DFT results

## C15 HfV2 (space group Fd-3m)
WC results
density of states within about 0.4 eV of the Fermi energy: 2.109 states/eV per atom

## Sc2TaNbRu4 (space group #123), superlattice period 1 + 1
DFT-PBEsol results
density of states within about 0.4 eV of the Fermi energy: 0.260 states/eV per atom
shear modulus (VRH average): 104.1 GPa
isotropic Young's modulus in the Voigt–Reuss–Hill (VRH) scheme: 269.6 GPa
Voigt-Reuss-Hill Poisson ratio ν_VRH: 0.295
longitudinal sound speed in the polycrystalline material: 5.905 km/s
transverse elastic wave velocity in the polycrystal: 3.186 km/s

## SiO2 (space group Fd-3m)
DFT (r2SCAN) results
calculated bandgap: 6.04 eV
experiment: SiO2 (phase not stated): band gap = 9.0 eV (indirect)

## Mg3In3SiGe (space group P1), 2 + 2 superlattice
DFT-PBE results
mean atomic volume: 23.4 Å3/atom

## Hf2N2IBr, sheet, two layers, turned 180°, I over Hf
HSE06@PBE results
calculated direct gap Eg,dir: 2.803 eV

## SbGaSe2S, atomically thin sheet, bilayer, parallel stacking, Se over S
PBE+D3 results
calculated direct gap Eg,dir: 1.147 eV

## LaLuTa2O8 (space group #5), superlattice period 1 + 1
SevenNet-0 (machine-learned potential) results
mean atomic volume: 13.0 Å3/atom

## MnCrRhCo (space group #129), superlattice period 1 + 1
DFT (LDA) results
total magnetic moment per atom: 1.68 μ_B/atom